DFT results

Sr2Mg2ON2 (R-3m)
functional: r²SCAN
volume: 15.1 Å³/atom

Ba2B5O9Cl (Cc)
functional: G0W0@r2SCAN (with r2SCAN's spin-orbit coupling added)
computed least direct gap by G0W0 with spin-orbit coupling: 7.94 eV
computed excess of the least direct gap over the band gap by G0W0 with spin-orbit coupling: 0.10 eV